Calculations on Ga3 In2 P4 Sb1 (space group #8) with r2SCAN+SOC (remark: doubtful: it includes the strain energy of another functional's geometry) yield an energy of mixing from In5P4Sb and Ga5P4Sb in the Cm structure of 8.871 meV/atom.